α-cristobalite SiO2(101) with 4.9 F per nm², Al atom (bonded to O and 2 C, and to O of the surface) of intact adsorbed AlMe2(OiPr), coverage 0.61 per nm²
functional: HSE06 ΔSCF on r²SCAN+rVV10 geometries
remark: not checked against measurements
Al 2p3/2 core-level binding energy shift ΔE$_B$ referenced to Al bonded to O and 2 C in the free Al(CH3)2(OiPr) molecule: 0.54 eV

Si$_2$H$_6$(a) → SiH$_3$SiH$_2$(a) + H(a) on Ir(211) precovered with 1.6 hexafluoroacetylacetonato ligands/nm², 1.82 nm² cell, hfac: hexafluoroacetylacetonate
functional: rev-vdW-DF2
remark: this method missed its lab check on clean surfaces' barriers; a bond is so stretched that an adsorbate may be little more than its pieces
E$_a$ of the reverse step, with the products adsorbed apart as the reference: 2.81 eV

Al$_2$SbAs (space group No. 115), Cd on the Al site, chemically ordered alloy
functional: r²SCAN+rVV10
remark: this charge state isn't settled
nearest-neighbour distance d$_{NN}$ of Cd (neighbour: As), charge 0: 2.61 Å
Cd displacement from the ideal lattice site, charge state 0: 0.13 Å

β-PbF$_2$ (111) surface, reaction Pb* + 2 F* + 2 Zn(C2H5)2(g) → Pb vacancy + Pb(C2H5)2(g) + 2 ZnF(C2H5)(g) at a top Pb atom (originally bonded to 7 F), 1.35 nm² surface cell
functional: RPBE//r²SCAN+rVV10
remark: r2SCAN+rVV10 missed its lab check on which materials etch; may include a rearrangement of the surface; the vacancy's form may be peculiar to r2SCAN+rVV10
overall reaction energy per atom removed: 3.67 eV

2H-MoS$_2$, Cl on the S site next to O on the S site, 2H polytype, at the measured lattice, charge 0, Cs symmetry, local vibrational mode: the highest of 3, mainly a stretch of Mo-O
functional: r2SCAN
fraction of the mode's kinetic energy localized on the defect's O atom: 0.82
mode KE fraction on one Mo (2.02 Å from defect O): 0.10
vibration angle of the defect's O atom with respect to the c-axis: 39 °

Ni solute at the CSL-matched Rh(111)‖Ti(0001) interface, one solute atom per 1.00 nm², with Ti strained 1.6% and 1.6% to fit a 16:13 surface-cell match at 13.9° rotation
functional: PBEsol
remark: the same calculation in r2SCAN missed its lab check; an idealized interface, with no sites tried inside the Ti; a lower structure may exist; the conductor would break within itself first
free-surface minus interface segregation energy per solute atom (Rice-Wang, negative = embrittling), with the solute on the Rh fracture surface: 0.15 eV

baddeleyite-type HfO$_2$, Si on the Hf site next to Zr on the Hf site, charge -1, spin 1/2, about C1 symmetry, nucleus: O with 1 Si at 1.67 Å and 2 Hf at 2.10 to 2.18 Å, 1.67 Å from the atom with the most spin
functional: r²SCAN on HSE06 geometries
oxygen-17 quadrupole coupling constant (QCC): -2.78 MHz
spin density integrated over the atom's Voronoi cell: 0.052 electrons

non-crystalline InGaZnO$_4$, O atom (bonded to 2 In, 1 Ga and 1 Zn; 2.74 Å from the defect) at an O vacancy (charge +2; the missing O was bonded to 2 In and 2 Ga; nearest metals In at 2.2 Å, Ga at 2.3 Å, Ga at 2.4 Å, In at 2.7 Å and Ga at 3.3 Å)
functional: r2SCAN
remark: not checked against measurements; a learned potential made the glass; without the cell's charged background, about 0.2 eV higher per unit of positive charge; with the core hole its sign may differ
ΔE$_B$(O 1s, initial state) with respect to the pristine-film O average: 0.95 eV
initial-state chemical shift of the O 1s XPS binding energy from the same atom's defect-free value: 0.43 eV

Al2O3 on GaN(0001), O vacancy with added H (charge +3; 2.7 Å into the amorphous Al2O3 from the interface at the Ga face (0001) of GaN; nearest its centre are H at 0.0 Å, O at 1.0 Å and Al at 2.3 Å) in a stack
functional: PBEsol on HSE06 geometries
remark: atoms' shifts narrowly missed their lab check; one small model of the interface; the glass has partly ordered; includes a wider rearrangement of the stack; atoms move off their sites; the passivant doesn't stay bonded at the defect
change in O 1s binding energy on introducing the defect (initial-state model, single atom, higher in value of 2 kinds of site 2.7 Å from the defect centre): 1.15 eV
defect-induced chemical shift of the oxygen 1s binding energy (initial state, one atom, lower-valued of 2 environments at 2.9 Å from the defect centre): 1.18 eV
change in O 1s binding energy on introducing the defect (initial-state model, single atom, higher in value of 2 kinds of site 2.9 Å from the defect centre): 1.56 eV
defect-induced Al 2p BE shift in the initial-state approximation (one atom, 2.9 Å from the defect center): 1.10 eV
defect-induced Al 2p BE shift in the initial-state approximation (one atom, 3.0 Å from the defect center): 0.97 eV
mean initial-state Al 2p core-level shift (CLS) in binding energy due to the defect for 2 atoms at 3.2 Å from its centre (lower in value of 2 inequivalent sets there): 0.81 eV

H_O in a-InWO (In:W = 14:1), site mean
functional: r²SCAN + transition-state theory
remark: a learned potential made the glass; not checked against measurements; only 6 of 12 sites gave a value; in r2SCAN it would probably ionise first at most sites
log10 rate constant (s⁻¹) at 100 °C for transfer of H from metal to oxygen forming OH, lowest-barrier path, charge state +1: -3.7
log10 rate constant (s⁻¹) at 250 °C for transfer of H from metal to oxygen forming OH, lowest-barrier path, charge state +1: 1.1
log10 rate constant (s⁻¹) at 400 °C for transfer of H from metal to oxygen forming OH, lowest-barrier path, charge state +1: 3.8

HI on Si-terminated tetragonal WSi$_2$(112) in the presence of preadsorbed fluorine (14.5 × 10¹⁴ atoms/cm²), surface cell area 1.24 nm²
functional: rev-vdW-DF2
remark: the surface itself rearranges; the layer rearranges into a lower form than its reference; the layer has a lower arrangement that the search missed; may include a further rebuilding of the surface
q$_{Bader}$(ads): 0.05 e
adsorption-induced work function shift Δφ: -0.03 eV
highest harmonic vibrational frequency of the adsorbate: 2229 cm⁻¹

clean (100) surface of MgO, ligand transfer O* + PF5 → O-PF4* + F*, which hands F to a top Mg atom (originally bonded to 5 O), 1.41 nm² surface cell
functional: rev-vdW-DF2//r²SCAN+rVV10
remark: not checked against measurements; a halogen has also taken the site of a surface O
E$_{rxn}$ at the lowest-energy site found, separated reactants → product: -2.32 eV

4H-SiC, vanadium on the Si site next to a H interstitial defect, h configuration on the Si sublattice, M(q = 0) = 2 μ_B, M(q = -1) = 1 μ_B, with the q = 0 state metastable
functional: HSE06
remark: a lower electronic state was found; one vibration describes it poorly; such values missed their lab check
mean number of phonons emitted (Huang–Rhys factor) on relaxing in charge state 0 from the charge -1 geometry: 19
ħΩ (charge 0, 0/-1 configuration coordinate): 86 meV
mean number of phonons emitted (Huang–Rhys factor) on relaxing in charge state -1 from the charge 0 geometry: 16
ħΩ (charge -1, 0/-1 configuration coordinate): 91 meV

elementary step CH$_3$N(CH)CH$_3$* → N(CH$_3$)$_2$* + CH* on the Al-terminated D0₂₃-ZrAl$_3$(110) slab
functional: optB88-vdW//rev-vdW-DF2
remark: the same calculation in rev-vdW-DF2 missed its lab check
activation energy from the adsorbed reactant: 0.68 eV

gaseous GaMe(tBu), name: (tert-butyl)(methyl)gallium
functional: binary-encounter-Bethe (BEB) theory on G0W0 levels//ωB97X-D3(BJ)
remark: not checked against measurements
total electron impact ionisation cross-section at 8 eV: 0.203 Å²
total electron impact ionisation cross-section at 10 eV: 0.725 Å²
total electron impact ionisation cross-section at 12 eV: 1.38 Å²
total electron impact ionisation cross-section at 15 eV: 3.34 Å²
total electron impact ionisation cross-section at 20 eV: 7.70 Å²
total electron impact ionisation cross-section at 30 eV: 13.7 Å²

the reaction cyclo[CH2CH2CH2CH2CH]* → cyclo[CH2CH2CH2CHCH]* + H* on Rh(100)
functional: r²SCAN+rVV10//rev-vdW-DF2
remark: not checked against measurements
energy change of the surface reaction, each species adsorbed on its own: -0.67 eV